* Ca2CuBe2P3 in P63/mmc: r²SCAN+rVV10 bulk modulus 85 GPa
* Sc6In2N in Fm-3m, cubic: DFT (r2SCAN) energy of formation -0.83 eV per atom
* CaLaCrTiO6 in Pc, (111) surface: r²SCAN+U surface energy 1.43 J/m²
* Zr2CuSi2 in C2/m, monoclinic, (31-1) surface: DFT (r2SCAN) surface energy 1.93 J/m²